DFT results

- adsorbate-free Pd(111), surface Pd atom (bonded to 9 Pd, and to 2 C of the adsorbate; 0.1 Å above the adsorbate-free surface's top heavy atom; one of 2 alike) beside reacted MgCp2 (split into C5H5Mg (on Pd) and C5H5 (on Pd)), coverage 0.95 per nm²: r²SCAN ΔSCF on r²SCAN+rVV10 geometries (remark: its lab check passed, but had no case like this; other products may be lower) Pd 3d5/2 binding energy (referenced to the Fermi level, calibrated to one measured line) 335.78 eV, Pd 3d5/2 CLS relative to the substrate component 0.70 eV, Pd 3d5/2 XPS shift due to initial-state effects, measured from the substrate's own peak 0.39 eV, final-state contribution to the Pd 3d5/2 core-level shift relative to the substrate peak 0.31 eV
- hydroxylated α-cristobalite SiO2(101) (single silanols, 4.9 OH/nm²), Pd atom (in a molecule with no bond to the surface; bonded to 4 O) of intact adsorbed Pd(acac)2, coverage 0.61 per nm²: r²SCAN ΔSCF on r²SCAN+rVV10 geometries (remark: its lab check passed, but had no case like this; its calibration, in a metal, may not carry over; less sure for a transition metal in a compound) Pd 3d5/2 core ionization energy (relative to the vacuum level of the surface with no adsorbate, calibrated using one experimental peak) 344.03 eV